Simulation summary

AcPd2F8 in Immm
functional: r2SCAN meta-GGA
volume: 14.7 Å³/atom

MgAu5 in C2/m
functional: r2SCAN meta-GGA
elastic constant (C44): 32.8 GPa
elastic constant (C55): 21.0 GPa
elastic constant (C66): 38.0 GPa
elastic constant (C15): 1.7 GPa
elastic constant (C25): -4.5 GPa
elastic constant (C35): -3.7 GPa

CaRu2Si2 in I4/mmm
functional: r2SCAN meta-GGA
permittivity at 633 nm (ε1): 1.4
permittivity at 633 nm (ε2): 15

LaSn2Bi2 in Cmcm
functional: r2SCAN+rVV10
energy of formation: -0.44 eV/atom

Sc3Ti2Zn3 in Immm
functional: r2SCAN meta-GGA
remark: With all its spins parallel, the crystal lies 8.0 meV per spin above this order in r2SCAN, which is far less than in the model. So its spins don't follow the model, and none of these values can be relied on
Curie Weiss temperature: -110 K

Sc3NiN in Cmcm
functional: r2SCAN meta-GGA
quadrupole coupling size (N): 0.209 MHz
highest NQR line (N): 0.178 MHz

BaBe2(BO3)2 in Fddd
functional: r2SCAN meta-GGA
gap slope with pressure: 101 meV/GPa
computed gap slope with log volume: -8.27 eV
computed least direct gap slope with log volume: -8.93 eV
hydrostatic bulk modulus: 82.2 GPa

KNb4O5F in P4/mmm
functional: r2SCAN meta-GGA
interband ε2 (0.5 eV): 5.1
interband ε2 (0.75 eV): 3.5
interband ε2 (1 eV): 2.7
interband ε2 (1.25 eV): 3.3
interband ε2 (1.5 eV): 7.8
interband ε2 (2 eV): 13